compound, symmetry, functional, result
Ba3AlGe3, "Imm2, orthorhombic", r2SCAN meta-GGA, modulus of rigidity 24.0 GPa; Young's modulus of elasticity 59.2 GPa; Poisson ratio (ν) 0.23; calculated density 5.01 g cm⁻³; bulk modulus 36.9 GPa; universal anisotropy index (5G_V/G_R + K_V/K_R − 6) 0.64
CaGa4Al2, Cmcm, r2SCAN meta-GGA, volume 19.9 A^3/atom
C10H8N4O2, P21/c, r2SCAN+rVV10, m_h* at 11° from [10−1] 2.1 mₑ; m_h* at 6° from [101] 9.0 mₑ
MgV2Br6, "C2/m, monoclinic", r2SCAN+U+rVV10, average Bader charge of Mg 1.71 e; average Bader charge of V 1.34 e; average Bader charge of Br -0.73 e